{"compound": "hydroxylated m-ZrO2(-111) with 4.5 bridging OH/nm²", "system": "tris(acetylacetonato)ruthenium adsorbed, lateral cell area: 1.33 nm²", "method": "r²SCAN+rVV10", "remark": "not checked against measurements; a lower, reacted state exists", "molecular adsorption energy, E(surface + molecule) − E(surface) − E(molecule) [eV]": -1.35}
{"compound": "amorphous WO3 with 4.1 OH per nm² (a model of tungsten's native oxide), carrying the product of O-H* + Mo(NtBu)2(NMe2)2 → O-Mo(NtBu)2(NMe2)* + HNMe2", "system": "reaction Mo(NtBu)2(NMe2)* + H2 → MoH(NtBu)(NHtBu)(NMe2)*, 1.46 nm² periodic slab, gas held at 10 Pa", "method": "transition-state theory on HSE06-D3(BJ)//r²SCAN+rVV10", "remark": "not checked against measurements; one patch of a glass that a learned potential made; the precursor's own reaction is doubtful; with estimated vibrations", "log10 of the surface reaction rate constant relative to the adsorbed state, k in s⁻¹, T = 250 °C": -5.0}
{"compound": "amorphous Si3N4 with 4.3×10¹⁴ cm⁻² NH2 and 4.3×10¹⁴ cm⁻² NH", "system": "reaction CCTBA → Co2(CO)5(C6H10)* + CO (CCTBA = dicobalt hexacarbonyl tert-butylacetylene), lateral cell area: 1.16 nm²", "method": "rev-vdW-DF2//r²SCAN+rVV10", "remark": "r2SCAN+rVV10 missed its lab check on barriers; its edge-sharing tetrahedra may be unusually reactive; one patch of a glass that a learned potential made; the reference surface relaxed to a lower form; the slab has a lower form", "TS energy relative to separated reactants [eV]": 0.55}
{"compound": "clean TiN(100)", "system": "reaction [C4H9S]* + GaCl3 → Cl* + [C4H9S]GaCl2 at a full inhibitor layer of butanethiol (bound by BuSH → C4H9S* + ½ H2; 5.6 per nm²), lateral cell area: 1.78 nm²", "method": "rev-vdW-DF2//r²SCAN+rVV10", "remark": "not checked against measurements; from a constrained structure, not a true saddle; the reference layer relaxed to a lower form; the top may be a constrained point on the way into the layer", "TS energy relative to separated reactants [eV]": 1.19}
{"compound": "a-Al2O3 slab with 7.2 surface OH per nm²", "system": "reaction O-[C5H10F3Si]* + MoO2Cl2 → O-MoOCl2(O[C5H10F3Si])* at a full inhibitor layer of (dimethylamino)dimethyl(3,3,3-trifluoropropyl)silane (bound by SiMe2(C2H4CF3)(NMe2) + H* → SiC5H10F3* + C2H7N; 1.8 per nm²), lateral cell area: 1.11 nm²", "method": "optB88-vdW//r²SCAN+rVV10", "remark": "not checked against measurements; one patch of a glass that a learned potential made; the slab has a lower form", "TS energy relative to separated reactants [eV]": 0.55, "activation barrier from the adsorbed state [eV]": 1.11, "adsorbed-product state energy with respect to the isolated reactants [eV]": -0.62}
{"compound": "a-SiO2 slab with 4.1 surface OH per nm²", "system": "reaction O-H* + Mo(MeCp)(CO)2(NO) → O-Mo(CO)2(NO)* + MeCpH (Mo(MeCp)(CO)2(NO) = dicarbonyl(methylcyclopentadienyl)(nitrosyl)molybdenum) at a full inhibitor layer of (dimethylamino)trimethylsilane (bound by SiMe3(NMe2) + H* → SiC3H9* + C2H7N; 2.8 per nm²), less one molecule per cell,, lateral cell area: 1.45 nm²", "method": "HSE06-D3(BJ)//r²SCAN+rVV10", "remark": "not checked against measurements; includes a rearrangement of the surface; one patch of a glass that a learned potential made; the slab has a lower form", "adsorbed-product state energy with respect to the isolated reactants [eV]": 0.09}
{"compound": "clean (111) surface of iridium", "system": "Mo(CO)6 adsorbed, lateral cell area: 1.02 nm²", "method": "rev-vdW-DF2//r²SCAN+rVV10", "remark": "this method missed its lab check on desorption", "molecular adsorption energy, E(surface + molecule) − E(surface) − E(molecule) [eV]": -0.34}
{"compound": "θ-TaN(0001) slab with a complete layer of NH sitting where the next N atoms would be", "system": "reaction N-H* + MoO2Cl2 → N-MoO2Cl* + HCl, lateral cell area: 0.89 nm²", "method": "r²SCAN+rVV10", "remark": "this method missed its lab check on barriers; crowded by its periodic images; its electronic state is in doubt; the adsorbed molecule is an ion", "activation barrier from the adsorbed state [eV]": 1.07}
{"compound": "a-HfO2 slab with 6.7 surface OH per nm²", "system": "reaction O-H* + Hf(NEtMe)4 → O-Hf(NEtMe)3* + HNEtMe (Hf(NEtMe)4 = tetrakis(ethylmethylamido)hafnium) at a full inhibitor layer of (dimethylamino)trimethylsilane (bound by SiMe3(NMe2) + H* → SiC3H9* + C2H7N; 2.5 per nm²), 1.19 nm² periodic slab, gas held at 10 Pa", "method": "transition-state theory on rev-vdW-DF2//r²SCAN+rVV10", "remark": "not checked against measurements; a surface atom is drawn up, over an unknown barrier; one patch of a glass that a learned potential made; other bonds change too; with estimated vibrations", "log10 of the first-order rate constant for desorption of the gaseous product in s⁻¹ at 250 °C": 11.9}
{"compound": "hydroxyl-covered hexagonal La2O3(0001) (OH coverage 10.0 nm⁻²)", "system": "reaction Ru(tmm)(CO)3 → RuC7H6O3* (in which the surface's O-H bond parts; Ru(tmm)(CO)3 = tricarbonyl(trimethylenemethane)ruthenium) at a full inhibitor layer of butanethiol (bound by BuSH + OH* → C4H9S* + H2O; 5.8 per nm²), 1.20 nm² periodic slab, gas held at 10 Pa", "method": "transition-state theory on rev-vdW-DF2//r²SCAN+rVV10", "remark": "not checked against measurements; from a constrained structure, not a true saddle; the slab has a lower form; the surface has many forms, and lower ones may exist; with estimated vibrations", "Arrhenius activation energy of the reaction from the adsorbed state at 250 °C [eV]": 5.91, "log10 of the surface reaction rate constant relative to the adsorbed state, k in s⁻¹, T = 250 °C": -44.7, "base-10 logarithm of the reactive sticking coefficient, 250 °C": -60.7}
{"compound": "clean (0001) surface of ruthenium", "system": "reaction [C3H4F3S]* + Ru(tmm)(CO)3 → [C3H4F3S]Ru(tmm)(CO)2* + CO (Ru(tmm)(CO)3 = tricarbonyl(trimethylenemethane)ruthenium) at a full inhibitor layer of CF3C2H4SH (bound by CF3C2H4SH → C3H4SF3* + ½ H2; 5.7 per nm²), 1.57 nm² periodic slab, gas held at 10 Pa", "method": "transition-state theory on rev-vdW-DF2//r²SCAN+rVV10", "remark": "not checked against measurements; from a constrained structure, not a true saddle; its electronic state is in doubt; with estimated vibrations", "log10 of the surface reaction rate constant relative to the adsorbed state, k in s⁻¹, T = 250 °C": -83.8}
{"compound": "bare C54-TiSi2(001)", "system": "tetrakis(dimethylamido)hafnium adsorbed on a full inhibitor layer of (dimethylamino)trimethylsilane (bound by SiMe3(NMe2) → SiC3H9* + C2H6N*; 1.3 per nm²), less one molecule per cell,, 1.57 nm² cell", "method": "transition-state theory on optB88-vdW//r²SCAN+rVV10", "remark": "not checked against measurements; the slab has a lower form; with estimated vibrations", "E_a(molecular desorption, 250 °C) in the Arrhenius rate law [eV]": 3.24, "log10 of the molecular desorption rate constant in s⁻¹ at 150 °C": -14.5, "log10 of the molecular desorption rate constant in s⁻¹ at 250 °C": -7.1, "log10 of the molecular desorption rate constant in s⁻¹ at 350 °C": -2.1}
{"compound": "a-TiO2 slab with 4.1 surface OH per nm²", "system": "reaction Ru(acac)2(CO)2 → Ru(acac)2(CO)* + CO (Ru(acac)2(CO)2 = bis(acetylacetonato)dicarbonylruthenium), lateral cell area: 1.46 nm²", "method": "r²SCAN+rVV10", "remark": "not checked against measurements; one patch of a glass that a learned potential made", "adsorbed-product state energy with respect to the isolated reactants [eV]": -0.51, "reaction energy from the separated reactants to the separated products [eV]": -0.33, "byproduct desorption energy, E_des [eV]": 0.18}
{"compound": "bare Pt(111)", "system": "reaction [C6H7N]* + Ru(tmm)(CO)3 → [C6H7N]Ru(tmm)(CO)2* + CO (Ru(tmm)(CO)3 = tricarbonyl(trimethylenemethane)ruthenium) at a full inhibitor layer of aniline (bound by aniline → aniline*; 1.8 per nm²), 1.67 nm² cell, gas at 10 Pa", "method": "transition-state theory on r²SCAN+rVV10", "remark": "not checked against measurements; a spectator ligand has slipped on or left its metal; an unconfirmed saddle; with estimated vibrations", "Arrhenius activation energy of the reaction from the adsorbed state at 250 °C [eV]": 0.29, "log10 A (s⁻¹), reaction from the adsorbed state, 250 °C": 11.8, "log10 of the surface reaction rate constant relative to the adsorbed state, k in s⁻¹, T = 250 °C": 8.9, "log10(forward TOF / s⁻¹) at 250 °C, without the back reaction": 1.8}
{"compound": "clean (110) surface of tungsten", "system": "reaction Hf(OtBu)4 → C16H35HfO4* + H* (by C-H scission; Hf(OtBu)4 = tetrakis(tert-butoxo)hafnium) at a full inhibitor layer of butanethiol (bound by BuSH → C4H9S* + ½ H2; 6.1 per nm²), 1.48 nm² periodic slab, gas held at 10 Pa", "method": "transition-state theory on rev-vdW-DF2//r²SCAN+rVV10", "remark": "not checked against measurements; from a constrained structure, not a true saddle; with estimated vibrations", "Arrhenius activation energy of the reaction from the adsorbed state at 250 °C [eV]": 6.61, "log10 of the surface reaction rate constant relative to the adsorbed state, k in s⁻¹, T = 250 °C": -53.9, "base-10 logarithm of the reactive sticking coefficient, 250 °C": -70.6}
{"compound": "clean (111) surface of rhodium", "system": "reaction Ru(EtCp)2 → C14H17Ru* + H* (by C-H scission; Ru(EtCp)2 = bis(ethylcyclopentadienyl)ruthenium), lateral cell area: 0.99 nm²", "method": "optB88-vdW//r²SCAN+rVV10", "remark": "not checked against measurements; its electronic state is in doubt; r2SCAN+rVV10's magnetism here may be an artefact", "reaction energy from the separated reactants to the adsorbed products, with the surface annealed [eV]": -2.41}
{"compound": "bare Cu(111)", "system": "reaction Ru(EtCp)2 → C14H17Ru* + H* (by C-H scission; Ru(EtCp)2 = bis(ethylcyclopentadienyl)ruthenium) at a full inhibitor layer of butanoic acid (bound by nPrCOOH → C4H7O2* + ½ H2; 6.1 per nm²), 1.48 nm² cell, gas at 10 Pa", "method": "transition-state theory on r²SCAN+rVV10", "remark": "not checked against measurements; a surface atom is drawn up, over an unknown barrier; from a constrained structure, not a true saddle; with estimated vibrations", "Arrhenius activation energy of the reaction from the adsorbed state at 250 °C [eV]": 4.14, "log10 A (s⁻¹), reaction from the adsorbed state, 250 °C": 13.9, "log10 of the surface reaction rate constant relative to the adsorbed state, k in s⁻¹, T = 250 °C": -26.0, "base-10 logarithm of the reactive sticking coefficient, 250 °C": -40.3}
{"compound": "amorphous Ta2O5 with 4.7 OH·nm⁻² following the surface reaction O-H* + Ru(cymene)(chd) → O-Ru(cymene)(chd·H)*", "system": "reaction Ru(cymene)(chd·H)* + H2 → Ru(chd·H)(H2)* + cymene (with the co-reactant's H-H bond parted), lateral cell area: 1.27 nm²", "method": "ωB97M-V//r²SCAN+rVV10", "remark": "not checked against measurements; one patch of a glass that a learned potential made; the slab has a lower form", "adsorbed-product state energy with respect to the isolated reactants [eV]": 0.17, "reaction energy from the separated reactants to the separated products [eV]": 1.37, "byproduct desorption energy, E_des [eV]": 1.21}
{"compound": "clean (110) surface of molybdenum", "system": "Mo(CO)6 adsorbed on a full inhibitor layer of HCOOH (bound by HCOOH → CHO2* + ½ H2; 7.2 per nm²), less one molecule per cell,, lateral cell area: 1.54 nm²", "method": "transition-state theory on optB88-vdW//r²SCAN+rVV10", "remark": "not checked against measurements; with estimated vibrations", "log10 of the molecular desorption rate constant in s⁻¹ at 150 °C": 8.5, "log10 of the molecular desorption rate constant in s⁻¹ at 250 °C": 10.8, "log10 of the molecular desorption rate constant in s⁻¹ at 350 °C": 12.4}
{"compound": "a-InGaZnO4 slab with 6.9 surface OH per nm²", "system": "(1-ethyl-1,4-cyclohexadiene)(ethylbenzene)ruthenium adsorbed, 1.16 nm² periodic slab, gas held at 10 Pa", "method": "transition-state theory on optB88-vdW//r²SCAN+rVV10", "remark": "not checked against measurements; crowded by its periodic images; one patch of a glass that a learned potential made; the slab has a lower form", "log10 of the equilibrium fractional coverage of the molecular (non-dissociated) precursor state at 250 °C, ignoring its reactions": -2.1}
{"compound": "hydroxylated wurtzite ZnO(0001) (5.6 bridging OH/nm²)", "system": "reaction Hf(NMe2)4 → Hf(NMe2)3* + NMe2* (Hf(NMe2)4 = tetrakis(dimethylamido)hafnium) at a full inhibitor layer of (dimethylamino)trimethylsilane (bound by SiMe3(NMe2) + H* → SiC3H9* + C2H7N; 2.8 per nm²), less one molecule per cell,, 1.44 nm² periodic slab, gas held at 10 Pa", "method": "transition-state theory on r²SCAN+rVV10", "remark": "not checked against measurements; a lower path may exist; a surface atom is drawn up, over an unknown barrier; from a constrained structure, not a true saddle; other bonds change too; the polar slab has an unscreened field; the top may be a constrained point on the way into the layer; with estimated vibrations", "log10 of the net turnover frequency in s⁻¹ at 150 °C, neglecting competing reactions": -6.9, "log10 of the net turnover frequency in s⁻¹ at 250 °C, neglecting competing reactions": -5.2, "log10 of the net turnover frequency in s⁻¹ at 350 °C, neglecting competing reactions": -5.6}
{"compound": "disordered RuO2 layer on Ru(0001), with 3.8 OH per nm² (a model of ruthenium's native oxide)", "system": "reaction [C5H7O2]* + MoCl5 → Cl* + [C5H7O2]MoCl4* at a full inhibitor layer of acetylacetone (enol) (bound by Hacac + OH* → C5H7O2* + H2O; 2.5 per nm²), 1.57 nm² cell", "method": "r²SCAN+rVV10", "remark": "not checked against measurements; one patch of a glass that a learned potential made", "adsorbed-product state energy with respect to the isolated reactants [eV]": 0.19}
{"compound": "Si(110) surface with each topmost Si atom capped by one hydrogen atom", "system": "reaction Si-H* + GeCl4 → Si-GeCl3* + HCl, 1.25 nm² periodic slab, gas held at 10 Pa", "method": "transition-state theory on rev-vdW-DF2//r²SCAN+rVV10", "remark": "this method missed its lab check on sticking probabilities; with estimated vibrations", "log10 of the surface reaction rate constant relative to the adsorbed state, k in s⁻¹, T = 250 °C": -8.4}
{"compound": "H-terminated Ge(100)-(2×1), one H per surface dimer atom", "system": "reaction Ge-H* + SiHCl3 → Ge-SiHCl2* + HCl, 1.28 nm² periodic slab, gas held at 10 Pa", "method": "transition-state theory on HSE06-D3(BJ)//r²SCAN+rVV10", "remark": "r2SCAN+rVV10 missed its lab check on sticking probabilities; with estimated vibrations", "log10 of the surface reaction rate constant relative to the adsorbed state, k in s⁻¹, T = 250 °C": -3.5}